Simulation summary

compound	system	method	remark	result
Ru(10-10) (clean surface)	MoOCl4 adsorbed, 0.92 nm² supercell	transition-state theory on r²SCAN+rVV10	a bond of the adsorbed molecule is much longer than in the gas; r2SCAN+rVV10's magnetism here may be an artefact	molecular desorption activation energy from the local Arrhenius slope at 250 °C 6.23 eV; log10 of the pre-exponential factor for molecular desorption in s⁻¹ at 250 °C 18.1; lg(k_des/s⁻¹), molecular desorption, T = 150 °C -56.1; lg(k_des/s⁻¹), molecular desorption, T = 250 °C -41.9; lg(k_des/s⁻¹), molecular desorption, T = 350 °C -32.3; lg(k_des/s⁻¹), molecular desorption, T = 450 °C -25.3
Cu(110) (clean surface)	bis(ethylcyclopentadienyl)ruthenium adsorbed on a full inhibitor layer of (dimethylamino)trimethylsilane (bound by SiMe3(NMe2) → SiC5H14N* + ½ H2; 1.9 per nm²), less one molecule per cell,, 1.08 nm² supercell	rev-vdW-DF2//r²SCAN+rVV10	not checked against measurements	ΔE_ads for the molecularly adsorbed state (negative = stable) -1.07 eV